First-principles data

When cleavage on the (11-20) plane of Si3N4 (P63/m) (β-Si3N4-type structure, a cut that shares one atomic plane's atoms between the two sides, with N outermost on both sides) is calculated with r²SCAN+rVV10 on r²SCAN geometries (remark: not checked against measurements; this cut was chosen for its relaxed work, and a flat one may break fewer bonds), the unrelaxed cleavage energy (total for both faces) is 8.17 J/m^2 and the critical stress σ_c for rigid cleavage, estimated at the r²SCAN peak-stress opening is 60.8 GPa. When the fcc Rh(111) / about 10 Å of melt-quenched Ta3SiN2 / fcc Rh(111) junction (the lowest in energy of 3 small samples, listed from the bottom up, close-packed rows parallel, the two leads aligned) is calculated with RPBE (remark: the same calculation in r2SCAN missed its lab check; a learned potential made the glass), the unrelaxed work of separation at the weakest rigid cut is 2.88 J/m^2, the rigid W_sep between the lower Rh and the Ta3SiN2 is 4.20 J/m^2 and the unrelaxed W_ad, Ta3SiN2/upper Rh is 4.85 J/m^2. When bcc-Mo(110)/Ta2ON/bcc-Mo(110) with a roughly 10 Å melt-quenched Ta2ON layer (the lowest in energy of 3 small samples, listed from the bottom up, close-packed rows parallel) is calculated with RPBE (remark: the same calculation in r2SCAN missed its lab check; a learned potential made the glass; the film is partly ordered), the unrelaxed work of separation at the weakest rigid cut is 3.12 J/m^2, the relaxed W_sep, weakest rigid-cut plane is 0.92 J/m^2, the rigid W_sep between the lower Mo and the Ta2ON is 5.19 J/m^2 and the unrelaxed W_ad, Ta2ON/upper Mo is 4.64 J/m^2. When bcc-Mo(110)/TaN/bcc-Mo(110) with a roughly 10 Å melt-quenched TaN layer (the lowest in energy of 3 small samples, listed from the bottom up, close-packed rows parallel) is calculated with RPBE (remark: the same calculation in r2SCAN missed its lab check; a learned potential made the glass), the unrelaxed work of separation at the weakest rigid cut is 3.89 J/m^2, the relaxed W_sep, weakest rigid-cut plane is 2.80 J/m^2, the rigid W_sep between the lower Mo and the TaN is 3.89 J/m^2 and the unrelaxed W_ad, TaN/upper Mo is 4.77 J/m^2. We ran r2SCAN meta-GGA on the MnP-type NiSi(010) / about 10 Å of melt-quenched TaN / MnP-type NiSi(010) junction (the lowest in energy of 3 small samples, listed from the bottom up, close-packed rows parallel) (remark: this method missed its lab check; a learned potential made the glass) and found that its unrelaxed work of separation at the weakest rigid cut is 3.51 J/m^2, its relaxed W_sep, weakest rigid-cut plane is 2.53 J/m^2, its rigid work of separation (between the lower NiSi and the TaN) is 4.11 J/m² and its rigid work of separation (between the TaN and the upper NiSi) is 3.51 J/m². When the hcp Ru(0001) / about 7 Å of melt-quenched RuO2 / hcp Ru(0001) junction (mean of 3 small samples, listed from the bottom up, close-packed rows parallel) is calculated with r2SCAN meta-GGA (remark: this method missed its lab check; a learned potential made the glass; the film has reacted with the leads), the unrelaxed work of separation at the weakest rigid cut is 2.48 J/m^2 and the relaxed W_sep, weakest rigid-cut plane is 1.81 J/m^2. When about 10 Å of melt-quenched Ta2N sandwiched between fcc Cu(111) contacts (the lowest in energy of 3 small samples, listed from the bottom up, close-packed rows parallel, the two leads twinned) is calculated with r2SCAN meta-GGA (remark: this method missed its lab check; a learned potential made the glass), the unrelaxed work of separation at the weakest rigid cut is 2.93 J/m^2, the relaxed W_sep, weakest rigid-cut plane is 2.73 J/m^2, the rigid W_sep between the lower Cu and the Ta2N is 3.72 J/m^2 and the unrelaxed W_ad, Ta2N/upper Cu is 3.45 J/m^2. We ran RPBE on about 10 Å of melt-quenched Ta2N sandwiched between fcc Ir(111) contacts (the lowest in energy of 3 small samples, listed from the bottom up, close-packed rows parallel, the two leads twinned) (remark: the same calculation in r2SCAN missed its lab check; a learned potential made the glass) and found that its unrelaxed work of separation at the weakest rigid cut is 3.02 J/m^2, its relaxed W_sep, weakest rigid-cut plane is 2.84 J/m^2, its rigid W_sep between the lower Ir and the Ta2N is 5.71 J/m^2 and its unrelaxed W_ad, Ta2N/upper Ir is 5.43 J/m^2. We ran RPBE on the bcc W(110) / about 10 Å of melt-quenched Ti2ON / bcc W(110) junction (the lowest in energy of 3 small samples, listed from the bottom up, close-packed rows parallel) (remark: the same calculation in r2SCAN missed its lab check; a learned potential made the glass; the film has reacted with the leads) and found that its unrelaxed work of separation at the weakest rigid cut is 3.03 J/m^2, its relaxed W_sep, weakest rigid-cut plane is 1.06 J/m^2, its rigid W_sep between the lower W and the Ti2ON is 4.97 J/m^2 and its unrelaxed W_ad, Ti2ON/upper W is 4.66 J/m^2. We ran DFT (PBEsol) on about 10 Å of melt-quenched Ta2ON sandwiched between fcc Cu(111) contacts (the lowest in energy of 3 small samples, listed from the bottom up, close-packed rows parallel, the two leads twinned) (remark: the same calculation in r2SCAN missed its lab check; a learned potential made the glass) and found that its unrelaxed work of separation at the weakest rigid cut is 3.04 J/m^2, its relaxed W_sep, weakest rigid-cut plane is 2.86 J/m^2, its rigid W_sep between the lower Cu and the Ta2ON is 3.57 J/m^2 and its unrelaxed W_ad, Ta2ON/upper Cu is 4.50 J/m^2. We ran DFT (PBEsol) on about 10 Å of melt-quenched TiN sandwiched between fcc Ir(111) contacts (the lowest in energy of 3 small samples, listed from the bottom up, close-packed rows parallel, the two leads aligned) (remark: the same calculation in r2SCAN missed its lab check; a learned potential made the glass; the film is partly ordered) and found that its unrelaxed work of separation at the weakest rigid cut is 4.50 J/m^2, its relaxed W_sep, weakest rigid-cut plane is 4.27 J/m^2, its rigid W_sep between the lower Ir and the TiN is 4.67 J/m^2 and its unrelaxed W_ad, TiN/upper Ir is 5.28 J/m^2. We ran r2SCAN meta-GGA on about 10 Å of melt-quenched TaN sandwiched between fcc Cu(111) contacts (mean of 3 small samples, listed from the bottom up, close-packed rows parallel, the two leads aligned) (remark: this method missed its lab check; a learned potential made the glass) and found that its unrelaxed work of separation at the weakest rigid cut is 2.41 J/m^2 and its relaxed W_sep, weakest rigid-cut plane is 1.75 J/m^2. When bcc-Mo(110)/Ti2ON/bcc-Mo(110) with a roughly 10 Å melt-quenched Ti2ON layer (the lowest in energy of 3 small samples, listed from the bottom up, close-packed rows parallel) is calculated with DFT (PBEsol) (remark: the same calculation in r2SCAN missed its lab check; a learned potential made the glass), the unrelaxed work of separation at the weakest rigid cut is 4.58 J/m^2, the relaxed W_sep, weakest rigid-cut plane is 3.95 J/m^2, the rigid W_sep between the lower Mo and the Ti2ON is 4.80 J/m^2 and the unrelaxed W_ad, Ti2ON/upper Mo is 4.58 J/m^2. When cleavage fracture on (311) planes in titanium carbide (Fm-3m) (cut between atomic planes 0.65 Å apart, with C outermost on one side and Ti on the other) is calculated with r2SCAN meta-GGA (remark: not checked against measurements; r2SCAN probably overstates the clean faces' magnetism), the unrelaxed cleavage energy (total for both faces) is 8.87 J/m^2, the σ_max of the rigid traction–separation curve is 51.8 GPa, the opening δ at σ_max is 0.6 angstrom and the unrelaxed work of separation per bond broken is 1.72 eV.